Within r2SCAN meta-GGA, TiN (Fm-3m) (under a constant hydrostatic pressure of 8 GPa, in tension along [111], other stresses relaxed, stress and strain counted from the hydrostatic state) (remark: past the first instability in r2SCAN) is found to have a lowest vibrational frequency of a small supercell strained 20% in tension (rigid translations removed, imaginary shown as negative) of -2.42 THz, a lowest vibrational frequency of a small supercell strained 22.5% in tension (rigid translations removed, imaginary shown as negative) of -3.47 THz, a lowest vibrational frequency of a small supercell strained 25% in tension (rigid translations removed, imaginary shown as negative) of -5.67 THz and a lowest vibrational frequency of a small supercell strained 37.5% in tension (rigid translations removed, imaginary shown as negative) of -13.29 THz.